First-principles data

formula; symmetry; case; theory; remark; E_f [eV/atom]
Cs5AgS3; P-62m; -; PET-OMAD-S+D3(BJ) (machine-learned potential); -; -1.0
MnP-type ZrTe; -; -; GGA-PBEsol; -; -1.0
Ga3P2As; I-4m2; -; GGA-PBEsol; -; -0.4
1T-TiSe2; P-3m1; sheet, 1 layer; optB86b-vdW; doubtful: it includes the strain energy of another functional's geometry; -1.1
In2TeSe; R3m; -; PBE+D3(BJ); -; -0.4
CaMgRb2F6; Fm-3m; -; GGA-PBEsol; doubtful: it includes the strain energy of another functional's geometry; -3.4
Si4Ge2CSn; Pm; -; optB86b-vdW; doubtful: it includes the strain energy of another functional's geometry; 0.3
W4FeCoB4; C2/m; -; MACE-MPA-0 (machine-learned potential); -; -0.5